InGaZnO4 (amorphous, quench rate = 3 K/ps), O atom (bonded to 2 In and 2 Zn; 3.93 Å from the defect) at interstitial H (charge -1; as a hydroxyl; nearest metals Ga at 2.4 Å, In at 2.5 Å, In at 2.8 Å, In at 3.2 Å and Zn at 3.3 Å) / r²SCAN (remark: not checked against measurements; a learned potential made the glass; it may ionize in a larger cell; metals trap two of the electrons, and in HSE06 such forms are almost never as stable as charge +1; includes a lasting rearrangement of the glass; without the cell's charged background, about 0.2 eV higher per unit of positive charge; with the core hole its sign may differ) / initial-state O 1s binding energy relative to the average for oxygen in the defect-free film 0.22 eV / ΔEB(O 1s, initial state) with respect to the same site in the defect-free cell -0.11 eV
a-InGaO (In:Ga = 3:1), O atom (bonded to 3 In and 1 Ga; 3.65 Å from the defect) at interstitial H (charge -1; as a hydroxyl; nearest metals In at 2.6 Å, Ga at 2.6 Å, In at 2.8 Å, In at 2.8 Å and In at 3.1 Å) / HSE06 on r²SCAN geometries (remark: such values missed their lab check; a learned potential made the glass; it may ionize in a larger cell; metals trap two of the electrons, and in HSE06 such forms are almost never as stable as charge +1; includes a lasting rearrangement of the glass) / ¹⁷O C_Q 2.32 MHz